With r²SCAN, we obtain for an O atom (bonded to 2 Ga and 1 Zn at 1.83 to 2.00 Å) in amorphous In-Ga-Zn oxide (In:Ga:Zn = 1:3:2) (defect-free, quenched sample 8) (remark: such values missed their lab check; a learned potential made the glass) a quadrupole coupling C_Q of ¹⁷O of -4.24 MHz and a field-gradient asymmetry η of 0.81.
With HSE06 on r2SCAN geometries, we obtain for an O atom (bonded to 2 In and 1 Ga; 3.32 Å from the defect) at an O vacancy (charge 0; the missing O was bonded to 2 In and 1 Ga; nearest metals In at 1.7 Å, In at 1.9 Å, Ga at 2.0 Å, In at 3.6 Å and In at 3.8 Å) in amorphous In-Ga mixed oxide with a molar In-to-Ga ratio of 2:1 (remark: such values missed their lab check; a learned potential made the glass) a quadrupole coupling C_Q of ¹⁷O of 5.22 MHz.
With r²SCAN, we obtain for an O atom (neighbours Zn at 1.93 Å (which has 3 O), Zn at 2.01 Å (4 O), In at 2.18 Å (6 O), In at 2.20 Å (5 O); 2.59 Å from the defect) at an O vacancy (charge +2; the missing O was bonded to 3 In and 1 Zn; nearest metals In at 2.2 Å, Zn at 2.2 Å, In at 2.5 Å, In at 2.5 Å and Zn at 3.2 Å) in amorphous In-Zn mixed oxide with a molar In-to-Zn ratio of 1:2 (remark: such values missed their lab check; a learned potential made the glass; includes a lasting rearrangement of the glass) a quadrupole coupling C_Q of ¹⁷O of 3.33 MHz and a field-gradient asymmetry η of 0.47.
Calculations on an O atom (bonded to 3 In; 3.04 Å from the defect) at an O vacancy (charge 0; the missing O was bonded to 3 In; nearest metals In at 1.6 Å, In at 2.2 Å, In at 2.6 Å, In at 2.8 Å and Ga at 3.0 Å) in amorphous In-Ga oxide (In:Ga = 3:1) with r²SCAN (remark: such values missed their lab check; a learned potential made the glass) yield a quadrupole coupling C_Q of ¹⁷O of 4.63 MHz and a field-gradient asymmetry η of 0.24.